First-principles data

At the mBJ level, ScGa$_2$In$_3$N$_6$ in C2/m, #12 (under uniaxial strain of +2% in the [001] direction) shows a harmonic average of the effective mass of holes over crystal directions of 0.709 m0.
At the PBEsol+D3(BJ) level, Zn$_7$S$_3$Se$_2$Te$_2$ in Imm2, #44 shows a harmonic average of the effective mass of holes over crystal directions of 0.362 m0.